formula & case & method & quadrupole coupling eQVzz/h of ¹⁷O [MHz] & net spin on the atom (in its Voronoi cell) [electrons] \\
\hline
monoclinic HfO$_{2}$ & $\mathrm{Nb_{Hf}}$–$\mathrm{F_{i}}$ complex, charge +1, spin 1/2, about C1 symmetry, nucleus: O with 1 F at 2.09 Å, 3 Hf at 2.18 to 2.23 Å and 1 O at 2.23 Å, with the most spin & r2SCAN on HSE06 geometries & -10.5 & 0.674 \\